Simulation summary

initially bare Cu(111), after adsorbing 4.6 Br per nm² (0.66 nm² cell) was studied in r²SCAN+rVV10, where its mean Bader charge before the modification (surface Cu bonded to 1 Br of the added atoms) equals -0.03 e, its mean Bader charge after the modification (surface Cu bonded to 1 Br of the added atoms) equals 0.12 e, its mean length of the intact back bonds to Cu before the modification (surface Cu bonded to 1 Br of the added atoms) equals 2.513 Å and its mean length of the intact back bonds to Cu after the modification (surface Cu bonded to 1 Br of the added atoms) equals 2.519 Å.